Simulation summary

PBEsol predicts that Nb2 Pt1 W1 (Immm, no. 71) has a density of states within about 0.4 eV of the Fermi level of 1.003 states/eV per atom and a highest zone-centre vibration of the computed cell of 226.5 cm⁻¹.
PBEsol predicts that Cu1 Ga1 Se2 (P3m1, no. 156) (on the lattice of CuInSe2) (remark: doubtful) has a mean Fermi velocity of 2.437 10⁵ m/s.
r²SCAN predicts that Ga2 In1 N3 (Imm2, no. 44) has a computed smallest direct gap of 1.052 eV.
PET-OMAD-S (machine-learned potential) predicts that ZnPb3Sn2Te6 (C2/m) has an energy of formation of -0.3 eV per atom.
r²SCAN gives TiPd7 (Fm-3m) (+1.5% biaxial strain in the (001) plane) a lowest optical phonon at the zone centre (negative if imaginary) of -29.83 cm⁻¹.
r²SCAN gives La1 Ni2 Sc1 Sn2 (P-3m1, no. 164) (+2.25% shear strain between [11-20] and [0001]) a density of states within about 0.2 eV of the Fermi level of 0.429 states/eV per atom, an energy relative to the unstrained cell of 1.576 meV/atom and a shear stress of 1.074 GPa.
BLYP predicts that VMoC2 (R3m) has an energy of formation of -0.3 eV per atom.
r²SCAN predicts that Be2 Mg2 S1 Se3 (Cm, no. 8) has a static permittivity of 8.